DFT results

Task: estimate the DFT (PBEsol) result for CdHgS2 in Cm.
Answer: bulk modulus 61 GPa

Q: What does GFN1-xTB (tight binding) give for In3P2As in Cm?
A: The bulk modulus is 62 GPa.